Computed values

* film of HfO2 on SiO2-covered Si(001), O atom (bonded to 3 Hf at 1.99 to 2.68 Å; 2.5 Å from the defect's centre; 3.3 Å into the amorphous HfO2 from the SiO2/HfO2 interface nearest the channel's upper face) at an O vacancy (charge 0; 1.6 Å into the amorphous HfO2 from the SiO2/HfO2 interface nearest the channel's upper face) in a stack: HSE06 ΔSCF (remark: atoms' shifts narrowly missed their lab check; one small model of the interface; atoms move off their sites; the defect has rebonded away from its first site) core-level O 1s binding-energy shift (relative to the same atom without the defect) -0.85 eV
* SiO2 on (11-20)-oriented SiC (4H polytype), O atom (bonded to 3 Si at 1.81 to 1.84 Å; 0.4 Å from the defect's centre; 2.6 Å into the 4H-SiC from the interface) at a C vacancy (charge 0; 2.2 Å into the 4H-SiC from the interface) in a stack: r2SCAN ΔSCF on HSE06 geometries (remark: atoms' shifts narrowly missed their lab check; one small model of the interface; atoms move off their sites) core-level O 1s binding-energy shift (relative to the same atom without the defect) 1.41 eV
* amorphous gallium zinc oxide with an atomic Ga:Zn ratio of 1:1, O atom (neighbours Ga at 1.84 Å (which has 4 O), Zn at 1.98 Å (4 O), Zn at 2.01 Å (3 O); 2.67 Å from the defect) at an O vacancy holding two H (charge 0; as two H on metals; the missing O was bonded to 1 Ga and 2 Zn; nearest metals Ga at 1.8 Å, Zn at 2.0 Å, Zn at 2.1 Å, Zn at 2.8 Å and Zn at 3.7 Å): LAK ΔSCF on r2SCAN geometries (remark: not checked against measurements; a learned potential made the glass) core-level O 1s binding-energy shift (relative to its element's mean in the defect-free film) -0.17 eV
* Al2O3/Al0.25Ga0.75N(0001), O atom (bonded to 1 H at 0.98 Å and 2 Al at 1.77 to 1.81 Å; bonded to the added H; 4.9 Å into the amorphous Al2O3 from the interface at the Ga face (0001) of Al0.25Ga0.75N) at interstitial H (charge +1; 4.9 Å into the amorphous Al2O3 from the interface at the N face (000-1) of Al0.25Ga0.75N) in a stack: PBEsol ΔSCF on HSE06 geometries (remark: atoms' shifts narrowly missed their lab check; one small model of the interface; the glass has partly ordered) core-level O 1s binding-energy shift (relative to the mean line inside the amorphous Al2O3 without the defect) 1.64 eV, initial-state part of the O 1s shift (relative to the mean line inside the amorphous Al2O3 without the defect) 1.07 eV, final-state (screening) part of the O 1s shift (relative to the mean line inside the amorphous Al2O3 without the defect) 0.57 eV
* bare Ti(0001), O atom (bonded to 3 Ti of the surface) of reacted acetylacetone (enol) (split into C5H7O (on Ti), O (on Ti) and H (on Ti)), coverage 0.84 per nm²: PBEsol ΔSCF on r2SCAN+rVV10 geometries (remark: not checked against measurements; other products may be lower) core-level O 1s binding-energy shift (relative to O bonded to C in gaseous Hacac, after adding the adsorbate-free surface's work function) -2.42 eV
* amorphous In-Ga-Zn-O (In:Ga:Zn = 1:3:6), O atom (neighbours Zn at 1.98 Å (which has 4 O), Zn at 1.99 Å (4 O), Zn at 2.01 Å (4 O), In at 2.18 Å (3 O); 1.54 Å from the defect) at an O vacancy (charge 0; the missing O was bonded to 1 In, 1 Ga and 2 Zn; nearest metals In at 1.6 Å, Ga at 1.9 Å, Zn at 2.1 Å, Zn at 2.1 Å and Zn at 3.5 Å): HSE06 ΔSCF on r2SCAN geometries (remark: not checked against measurements; a learned potential made the glass) core-level O 1s binding-energy shift (relative to its element's mean in the defect-free film) -0.04 eV
* amorphous gallium zinc oxide with an atomic Ga:Zn ratio of 1:5, O atom (of a hydroxyl; neighbours Zn at 2.01 Å (which has 4 O), Zn at 2.03 Å (4 O), Zn at 2.07 Å (4 O); H at 0.968 Å; 0.97 Å from the defect) at interstitial H (charge +1; as a hydroxyl; nearest metals Zn at 2.3 Å, Zn at 2.5 Å, Zn at 2.5 Å, Zn at 2.6 Å and Zn at 2.7 Å): HSE06 ΔSCF on r2SCAN geometries (remark: a learned potential made the glass; without the cell's charged background, about 0.2 eV higher per unit of positive charge) core-level O 1s binding-energy shift (relative to its element's mean in the defect-free film) 1.86 eV
* amorphous InGaZnO4 of low density (5.24 g/cm³), O atom (neighbours Zn at 1.95 Å (which has 4 O), Zn at 1.95 Å (4 O), In at 2.14 Å (6 O), In at 2.29 Å (4 O); 3.68 Å from the defect) at an O vacancy holding one H (charge -1; as H on metal; the missing O was bonded to 2 In and 1 Zn; nearest metals In at 1.5 Å, In at 1.8 Å, Zn at 2.1 Å, Ga at 3.3 Å and Zn at 3.5 Å): r2SCAN ΔSCF (remark: not checked against measurements; a learned potential made the glass; it may ionize in a larger cell; metals trap two of the electrons, and in HSE06 such forms are almost never as stable as charge +1; without the cell's charged background, about 0.2 eV higher per unit of positive charge) core-level O 1s binding-energy shift (relative to its element's mean in the defect-free film) 0.01 eV
* amorphous In-Ga oxide (In:Ga = 1:5), O atom (of a hydroxyl; neighbours Ga at 1.83 Å (which has 4 O); H at 0.983 Å; 0.98 Å from the defect) at interstitial H (charge -1; as a hydroxyl; nearest metals Ga at 2.3 Å, Ga at 2.5 Å, Ga at 2.6 Å, Ga at 2.7 Å and Ga at 2.7 Å): HSE06 ΔSCF on r2SCAN geometries (remark: a learned potential made the glass; metals trap two of the electrons, and in HSE06 such forms are almost never as stable as charge +1; includes a lasting rearrangement of the glass; without the cell's charged background, about 0.2 eV higher per unit of positive charge) core-level O 1s binding-energy shift (relative to its element's mean in the defect-free film) 0.26 eV
* amorphous indium zinc oxide with an atomic In:Zn ratio of 2:1, O atom (neighbours In at 2.12 Å (which has 6 O), In at 2.12 Å (3 O), In at 2.13 Å (5 O), In at 2.42 Å (6 O); 2.65 Å from the defect) at an O vacancy holding two H (charge 0; as two H on metals; the missing O was bonded to 4 In; nearest metals In at 1.7 Å, In at 2.4 Å, In at 2.4 Å, In at 2.8 Å and Zn at 3.7 Å): LAK ΔSCF on r2SCAN geometries (remark: not checked against measurements; a learned potential made the glass; includes a lasting rearrangement of the glass) core-level O 1s binding-energy shift (relative to its element's mean in the defect-free film) 0.16 eV
* amorphous In-Ga-Zn oxide (In:Ga:Zn = 3:2:1), O atom (neighbours Ga at 1.93 Å (which has 4 O), In at 2.17 Å (5 O), In at 2.19 Å (5 O), In at 2.20 Å (5 O); 3.79 Å from the defect) at an O vacancy holding one H (charge +1; as H on metal; the missing O was bonded to 3 In; nearest metals In at 2.0 Å, In at 2.5 Å, In at 3.2 Å, In at 3.3 Å and Ga at 3.5 Å): LAK ΔSCF on r2SCAN geometries (remark: not checked against measurements; a learned potential made the glass; without the cell's charged background, about 0.2 eV higher per unit of positive charge) core-level O 1s binding-energy shift (relative to its element's mean in the defect-free film) 0.62 eV
* amorphous In-Zn oxide (In:Zn = 1:3), O atom (neighbours Zn at 1.97 Å (which has 4 O), Zn at 2.02 Å (4 O), Zn at 2.04 Å (4 O), In at 2.22 Å (6 O)), defect-free, quenched sample 5: LAK ΔSCF on r2SCAN geometries (remark: not checked against measurements; a learned potential made the glass) core-level O 1s binding-energy shift (relative to its element's mean in the defect-free film) 0.37 eV
* amorphous In-Zn oxide (In:Zn = 1:2), O atom (neighbours Zn at 2.00 Å (which has 4 O), In at 2.13 Å (5 O), In at 2.19 Å (6 O), In at 2.20 Å (5 O)), defect-free, quenched sample 4: LAK ΔSCF on r2SCAN geometries (remark: not checked against measurements; a learned potential made the glass) core-level O 1s binding-energy shift (relative to its element's mean in the defect-free film) 0.21 eV
* amorphous In-Ga-Zn-O (In:Ga:Zn = 1:1:4), O atom (neighbours Zn at 1.88 Å (which has 4 O), Zn at 1.92 Å (4 O), In at 2.27 Å (6 O), Zn at 2.47 Å (4 O); 2.57 Å from the defect) at an O vacancy with one H 2.9 Å away (charge -1; as H on metal; the missing O was bonded to 4 Zn; the metals nearest to the vacant site are Zn at 1.1 Å, Zn at 1.6 Å, Zn at 2.2 Å, Zn at 3.2 Å and Zn at 3.3 Å): LAK ΔSCF on r2SCAN geometries (remark: not checked against measurements; a learned potential made the glass; metals trap two of the electrons, and in HSE06 such forms are almost never as stable as charge +1; includes a lasting rearrangement of the glass; without the cell's charged background, about 0.2 eV higher per unit of positive charge) core-level O 1s binding-energy shift (relative to its element's mean in the defect-free film) -0.86 eV
* bare Rh(111) surface, O atom (in CO; bonded to C; O-C 1.18 Å) of reacted Cr(CO)6 (split into C4CrO4 (on Rh) and 2 × CO (on Rh)), surface coverage 1.01 nm⁻²: PBEsol ΔSCF on r2SCAN+rVV10 geometries (remark: not checked against measurements; other products may be lower) core-level O 1s binding-energy shift (relative to O bonded to C in gaseous Cr(CO)6, after adding the adsorbate-free surface's work function) -4.15 eV
* a-HfO2/a-In3GaZn2O8 stack, O atom (bonded to 1 In at 2.02 Å and 2 Hf at 2.11 to 2.12 Å; 2.4 Å from the defect's centre; 0.3 Å into the amorphous In3GaZn2O8 from the interface) at an O vacancy (charge 0; 0.7 Å into the amorphous In3GaZn2O8 from the interface) in a stack: r2SCAN ΔSCF on HSE06 geometries (remark: atoms' shifts narrowly missed their lab check; one small model of the interface) core-level O 1s binding-energy shift (relative to the same atom without the defect) 0.15 eV
* a-SiO2/a-InGaZnO4 stack (model 2), O atom (bonded to 1 H at 1.01 Å, 1 Ga at 1.89 Å and 1 In at 2.19 Å; bonded to the added H; 4.7 Å into the amorphous InGaZnO4 from the interface) at Al on Ga's site with added H (charge +1; 6.3 Å into the amorphous InGaZnO4 from the interface) in a stack: PBEsol ΔSCF on HSE06 geometries (remark: atoms' shifts narrowly missed their lab check; one small model of the interface; includes a wider rearrangement of the stack) core-level O 1s binding-energy shift (relative to the same atom without the defect) 1.61 eV, initial-state part of the O 1s shift (relative to the same atom without the defect) 0.92 eV, final-state (screening) part of the O 1s shift (relative to the same atom without the defect) 0.69 eV
* monoclinic zirconia (space group P2_1/c, No. 14), lanthanum–titanium defect pair (La_Zr–Ti_Zr), charge -1, atom: O with 1 Ti at 1.81 Å, 1 Zr at 2.16 Å and 1 La at 2.35 Å, 1.8 Å from the defect: PBEsol ΔSCF on r2SCAN geometries (remark: such values missed their lab check) core-level O 1s binding-energy shift (relative to the same site in the perfect crystal) -0.13 eV, core-level O 1s binding-energy shift (relative to the mean over O's sites in the perfect crystal) -0.35 eV
* bare Co(0001), O atom (bonded to C, and to 3 Co of the surface) of intact adsorbed CF3COOH, coverage 1.19 per nm²: RPBE ΔSCF on r2SCAN+rVV10 geometries (remark: not checked against measurements) core-level O 1s binding-energy shift (relative to O bonded to C in gaseous CF3COOH, after adding the adsorbate-free surface's work function) -3.37 eV
* layer of (001)-oriented m-HfO2 with an amorphous SiO2 underlayer, O atom (bonded to 1 Si at 1.60 Å and 1 Hf at 2.00 Å with an angle of 129°; 8.1 Å from the defect's centre; 0.9 Å into the amorphous SiO2 from the other interface) at interstitial H (charge -1; 4.7 Å into the amorphous SiO2 from the interface) in a stack: r2SCAN ΔSCF on HSE06 geometries (remark: atoms' shifts narrowly missed their lab check; one small model of the interface) core-level O 1s binding-energy shift (relative to the same atom without the defect) -0.25 eV
* OH-terminated α-cristobalite SiO2(101) bearing 4.9 single Si–OH groups per square nanometer, O atom (in C5HCuF6O2; bonded to C and Cu; one of 2 alike) of the adsorbed product of the step O-H* + Cu(hfac)2 → O-Cu(hfac)* + Hhfac, surface coverage 0.61 nm⁻²: HSE06 ΔSCF on r2SCAN+rVV10 geometries (remark: not checked against measurements; the product may have lower forms) core-level O 1s binding-energy shift (relative to O bonded to 2 H in gaseous H2O) -1.08 eV
* amorphous Ga-Zn oxide (Ga:Zn = 2:1), O atom (neighbours Ga at 1.81 Å (which has 4 O), Ga at 1.87 Å (4 O), Ga at 1.95 Å (5 O); 3.78 Å from the defect) at an O vacancy holding one H (charge -1; as H on metal; the missing O was bonded to 2 Ga and 1 Zn; nearest metals Zn at 1.8 Å, Ga at 1.8 Å, Ga at 2.4 Å, Ga at 3.0 Å and Ga at 3.2 Å): r2SCAN ΔSCF (remark: not checked against measurements; a learned potential made the glass; it may ionize in a larger cell; metals trap two of the electrons; without the cell's charged background, about 0.2 eV higher per unit of positive charge) core-level O 1s binding-energy shift (relative to its element's mean in the defect-free film) 0.21 eV
* A-type lanthanum oxide, hafnium–hydrogen defect pair (Hf_La–H_i), charge +2, on the O site with 4 La at 2.37 to 2.45 Å, atom: O with 1 H at 0.99 Å, 5 La at 2.53 to 2.96 Å and 2 O at 2.64 to 2.88 Å, 1.0 Å from the defect: HSE06 ΔSCF on r2SCAN geometries (remark: such values missed their lab check) core-level O 1s binding-energy shift (relative to the same site in the perfect crystal) 2.43 eV, core-level O 1s binding-energy shift (relative to the mean over O's sites in the perfect crystal) 2.17 eV
* amorphous In-Ga-Zn-O (In:Ga:Zn = 1:3:2), O atom (neighbours Ga at 1.82 Å (which has 4 O), Zn at 2.07 Å (4 O), Zn at 2.15 Å (5 O), In at 2.22 Å (5 O); 3.13 Å from the defect) at an O vacancy holding one H (charge -1; as H on metal; the missing O was bonded to 2 Ga and 2 Zn; nearest metals Ga at 1.8 Å, Zn at 2.2 Å, Ga at 2.4 Å, Zn at 3.3 Å and Ga at 3.6 Å): LAK ΔSCF on r2SCAN geometries (remark: not checked against measurements; a learned potential made the glass; metals trap two of the electrons, and in HSE06 such forms are almost never as stable as charge +1; without the cell's charged background, about 0.2 eV higher per unit of positive charge) core-level O 1s binding-energy shift (relative to its element's mean in the defect-free film) -0.95 eV
* baddeleyite-type hafnium oxide, aluminum–copper defect pair (Al_Hf–Cu_i), charge +2, atom: O with 1 Cu at 1.81 Å, 1 Al at 2.19 Å and 2 Hf at 2.26 to 2.28 Å, 1.8 Å from the defect: r2SCAN ΔSCF (remark: such values missed their lab check; less sure, as charge may have moved towards the hole) core-level O 1s binding-energy shift (relative to the same site in the perfect crystal) 0.97 eV, core-level O 1s binding-energy shift (relative to the mean over O's sites in the perfect crystal) 0.73 eV, final-state (screening) part of the O 1s shift (relative to the same site in the perfect crystal) -0.70 eV
* amorphous In-Ga-Zn-O (In:Ga:Zn = 10:1:1), O atom (of those within 4 Å) whose 1s level changes most at interstitial H (charge -1): LAK ΔSCF on r2SCAN geometries (remark: not checked against measurements; a learned potential made the glass; without the cell's charged background, about 0.2 eV higher per unit of positive charge; some sites aren't minima in HSE06; some sites include a lasting rearrangement of the glass; most sites probably have a lower form) core-level O 1s binding-energy shift (relative to its element's mean in the defect-free film, mean over 28 sites) -0.13 eV, core-level O 1s binding-energy shift (relative to its element's mean in the defect-free film, lowest of 28 sites) -0.87 eV, core-level O 1s binding-energy shift (relative to its element's mean in the defect-free film, highest of 28 sites) 0.78 eV, core-level O 1s binding-energy shift (relative to its element's mean in the defect-free film, mean over the 10 sites where it's bonded to 3 In) -0.52 eV, core-level O 1s binding-energy shift (relative to its element's mean in the defect-free film, mean over the 6 sites where it's bonded to 3 In and 1 Ga) 0.23 eV, core-level O 1s binding-energy shift (relative to its element's mean in the defect-free film, mean over the 4 sites where it's bonded to 4 In) 0.19 eV
* bare Pd(111) surface, O atom (bonded to H and C, and to Pd of the surface) of intact adsorbed iPrOH, surface coverage 0.95 nm⁻²: r2SCAN ΔSCF on r2SCAN+rVV10 geometries (remark: not checked against measurements) core-level O 1s binding-energy shift (relative to O bonded to H and C in gaseous iPrOH, after adding the adsorbate-free surface's work function) -0.87 eV, initial-state part of the O 1s shift (relative to O bonded to H and C in gaseous iPrOH, after adding the adsorbate-free surface's work function) 2.14 eV, final-state (screening) part of the O 1s shift (relative to O bonded to H and C in gaseous iPrOH, after adding the adsorbate-free surface's work function) -3.01 eV
* Al2O3 on Si(001), O atom (bonded to 1 Si at 1.67 Å and 1 Al at 1.85 Å with an angle of 134°; 3.7 Å from the defect's centre; 0.2 Å into the amorphous Al2O3 from the interface) at interstitial H (charge -1; 0.9 Å into the Si from the interface) in a stack: HSE06 ΔSCF (remark: atoms' shifts narrowly missed their lab check; one small model of the interface) core-level O 1s binding-energy shift (relative to the same atom without the defect) -1.68 eV
* ordered Hf0.5Zr0.5O2 (space group Pc, No. 7), lanthanum–lanthanum defect pair (La_Hf–La_Zr), polar orthorhombic phase, Hf and Zr in alternate (001) planes, charge 0, atom: O with 1 Hf at 2.06 Å, 1 Zr at 2.06 Å and 2 La at 2.42 to 2.43 Å, 2.4 Å from the defect: r2SCAN ΔSCF (remark: such values missed their lab check) core-level O 1s binding-energy shift (relative to the same site in the perfect crystal) -0.45 eV, core-level O 1s binding-energy shift (relative to the mean over O's sites in the perfect crystal) -0.22 eV, initial-state part of the O 1s shift (relative to the same site in the perfect crystal) -0.43 eV, final-state (screening) part of the O 1s shift (relative to the same site in the perfect crystal) -0.02 eV
* Cu2O (space group Pn-3m), Zn on Cu's site next to interstitial H, charge 0, atom: O with 3 Cu at 1.82 to 1.92 Å and 1 Zn at 1.95 Å, 1.9 Å from the defect: PBEsol ΔSCF on r2SCAN geometries (remark: such values missed their lab check) core-level O 1s binding-energy shift (relative to the perfect crystal) -0.47 eV
* SiO2 on Si0.75Ge0.25(110) biaxially strained to the Si lattice constant, O atom (bonded to 2 Si at 1.62 Å with an angle of 141°; 2.0 Å from the defect's centre; 1.8 Å into the amorphous SiO2 from the interface) at a Si dangling bond (backed by two O and one Si) with added F (charge 0; 1.7 Å into the amorphous SiO2 from the interface) in a stack: HSE06 ΔSCF (remark: atoms' shifts narrowly missed their lab check; one small model of the interface) core-level O 1s binding-energy shift (relative to the same atom without the defect) 0.21 eV
* amorphous Al2O3 on amorphous SiO2, O atom (bonded to 1 H at 0.98 Å and 2 Al at 1.80 to 1.81 Å; bonded to the added H; 0.5 Å into the amorphous SiO2 from the interface) at interstitial H (charge +1; 1.5 Å into the amorphous SiO2 from the interface) in a stack: r2SCAN ΔSCF on HSE06 geometries (remark: atoms' shifts narrowly missed their lab check; one small model of the interface; includes a wider rearrangement of the stack) core-level O 1s binding-energy shift (relative to the same atom without the defect) 1.87 eV